{"compound": "yttrium(III) sulfide (010)", "space_group": "No. 62", "system": "7.7 Å thick layer", "method": "r2SCAN", "ionization potential (IP) [eV]": 6.13}